Calculated properties

## adsorbate-free Co(0001) surface, ordered monolayer of the sulfonic acid C4H10O3S (R-SO3H → RSO3* + ½ H2, R = butyl), Γ = 4.76 molecules nm⁻², 1/cell
rev-vdW-DF2 results
remark: this kind of calculation missed its lab check; such changes were mostly too negative
ΔWF upon coating: -0.80 eV

## adsorbate-free Pt(111) surface, ordered monolayer of the thiol C11H24S (R-SH → RS* + ½ H2, R = undecyl), Γ = 5 molecules nm⁻², 1/cell
r2SCAN+rVV10 on rev-vdW-DF2 geometries results
remark: this kind of calculation missed its lab check; such changes were mostly too negative
ΔWF upon coating: -2.37 eV

## pristine (101) face of TiO₂ in the anatase structure, ordered monolayer of the sulfonic acid C18H38O3S (R-SO3H → RSO3* + H*, R = octadecyl, H* on a surface anion), Γ = 2.58 molecules nm⁻², 1/cell
rev-vdW-DF2 results
remark: this kind of calculation missed its lab check; such changes were mostly too negative
work function shift relative to the uncoated surface, from the vacuum potential step in the absence of band bending: -0.14 eV

## adsorbate-free W(110) surface, ordered monolayer of the phosphonic acid C4H11O3P (R-PO(OH)2 → RPO3* + H2, R = butyl), Γ = 4.04 molecules nm⁻², 2/cell
rev-vdW-DF2 results
remark: this kind of calculation missed its lab check; such changes were mostly too negative
ΔWF upon coating: -1.73 eV